optB88-vdW//r²SCAN+rVV10 gives the reaction O-H* + HfCl4 → O-HfCl3* + HCl at a full inhibitor layer of octylphosphonic acid (bound by OctPO3H2 + OH* → PC8H17O3* + H* + H2O; 5.0 per nm²) on amorphous HfO2 with 6.7×10¹⁴ OH/cm² (cell footprint 1.19 nm²) (remark: not checked against measurements; a surface atom is drawn up, over an unknown barrier; from a constrained structure, not a true saddle; one patch of a glass that a learned potential made; the reference layer relaxed to a lower form) a transition-state energy (relative to the separated reactants) of 5.09 eV, an activation barrier (from the adsorbed state) of 5.58 eV and a shift of the transition-state energy by the inhibitor (inhibited less uninhibited surface, each at its best site) of 6.58 eV.